When ordered Mg0.25Zn0.75Se in P-43m is calculated with PBEsol+SOC, the mh* (harmonic average over directions) is 0.246 m_e.
When Li2CdSiS2Se2 in Pm is calculated with BEEF-vdW, the mh* (harmonic average over directions) is 0.809 m_e, the median optical excitation energy is 5.942 eV and the relative energy vs. Fmm2 ordering is 1.319 meV/atom.
When ordered W0.5Mo0.5Se0.5Te1.5 in P-6m2 is calculated with r2SCAN+rVV10, the mh* (harmonic average over directions) is 0.678 m_e.
When C12H12S4 in P21/c (at 2 GPa) is calculated with LDA, the mh* (harmonic average over directions) is 0.628 m_e.
We ran WC on Fr1 Hg1 Li1 Te2 in I-4m2 and found that its mh* (harmonic average over directions) is 0.270 m_e.
When Ag1 C1 N1 Se1 in Pnnm (biaxial ε∥ = +1.2%, (010) plane) is calculated with r2SCAN, the mh* (harmonic average over directions) is 0.693 m_e, the strain energy Es is 0.423 meV/atom and the mean in-plane stress σ∥ (positive = tensile) is 0.377 GPa.
When ordered Sn0.75Ge0.25O2 in Pmmm is calculated with PBEsol, the mh* (harmonic average over directions) is 1.519 m_e.
We ran LDA on bromine in Cmce (pressurized to 1 GPa) (remark: doubtful) and found that its mh* (harmonic average over directions) is 1.455 m_e.